First-principles data

orthorhombic Ti3Ta2NbMo3Al3 in Cmm2 by r²SCAN → average distance between Ta and its 14 nearest neighbours 2.962 Å